Crystal	Symmetry	System	Theory	Remark	Result
ScZrRuIr (110) surface	F4̄3m	11.4 Å film	DFT-PBEsol	-	surface formation energy 2.23 J m-2
monoclinic PbSeO₄	-	neutral vacant O site (site 3 of 4), 24-atom cell, from the pure elements	DFT-HSE06	-	defect formation enthalpy ΔH_f 0.93 eV
BaAgInP₂ (100) surface	C2/m	12.9 Å film	PET-OMat-S (machine-learned potential)	-	surface formation energy 0.27 J m-2
Ba₃MgTaNbO₉	P3m1	neutral native Nb interstitial, 30-atom cell, from the pure elements	DFT-PBEsol	-	defect formation enthalpy ΔH_f 6.66 eV
SrPtIn (101̄0) surface	P6̄2m	19.7 Å film	SOGGA	-	mean density of states in a window of roughly ±0.2 eV centred on E_F 0.554 states/eV per atom
NaGaO2	Pna21	(010) surface, 7.2 Å film	HSE03	-	ionisation energy 6.66 eV
La₂Pt₄NiGa₃	C222	-	DFT-r2SCAN	-	mean density of states in a window of roughly ±0.4 eV centred on E_F 0.609 states/eV per atom
Hf₅TaFe₄ (101) surface	P4/mmm	9.2 Å film	DFT-PBEsol	-	E_vac − E_F 4.01 eV
delta-Pd2Al3	P-3m1	(11-20) surface, 4.2 Å film	DFT-PBEsol	-	E_vac − E_F 4.69 eV
MoMnGaC	P3̄m1	-	DFT (LDA)	-	magnetization M 0.57 μ_B/atom
Sn₂WMo₂S₁₀	P1	neutral vacant S site (site 3 of 6), 30-atom cell	r2SCAN+rVV10	-	mean outward NN displacement Δr around the defect 0.143 Å; max. displacement of host atoms 1.842 Å
PdCu₆Zn	P6̄m2	Pt-on-Pd substitution, 1 in 6	r2SCAN+rVV10	-	mean density of states in a window of roughly ±0.4 eV centred on E_F 0.316 states/eV per atom
Fe₂Si (101̄0) surface	P6̄2m	22.2 Å film	r2SCAN+rVV10	doubtful: it includes the strain energy of another functional's geometry	surface formation energy 2.56 J m-2
Ba6NO3F2	C2/m	(010) surface, 5.9 Å film	vdW-DF3-opt2	-	E_vac − E_F 2.30 eV
CaYRh₂	P4/mmm	neutral vacant Ca site, 32-atom cell	DFT-r2SCAN	-	mean outward NN displacement Δr around the defect -0.045 Å; max. displacement of host atoms 0.171 Å
InSiS₃	C2/m	atomically thin sheet, 2 layers	PET-OMat-S+D3(BJ) (machine-learned potential)	-	cleavage energy 0.32 J m-2
Rh₃Co₇ (110) surface	Amm2	7.8 Å film	DFT-HSE06	-	theoretical E_g 0.00 eV
LaPtAs	I41md	(110) surface, 7.4 Å film	r2SCAN+SOC	-	CBM depth below vacuum 3.48 eV
In₂AlGaP₂As₂	P2	-	r2SCAN0	-	mixing energy relative to InGaPAs and InAlPAs in the P2221 structure 1.081 meV per atom
Ta₂Nb₂CN₃ (112̄0) surface	P3̄m1	6.1 Å film	TASK	-	E_vac − E_F 3.13 eV
ordered Sr₀.₂₅Ca₀.₇₅Se	Imma	-	DFT-r2SCAN	-	theoretical E_g 2.56 eV
K2PtH4	P42/mnm	(100) surface, 8.3 Å film	DFT-PBEsol	-	surface formation energy 0.23 J m-2
Ti₄CuAl₃ (112̄0) surface	R3m	7.1 Å film	DFT-r2SCAN	-	theoretical E_g 0.00 eV
HfGeTe	-	(100) thin film, about 10 Å thick	DFT-HSE06	-	E_vac − E_F 4.48 eV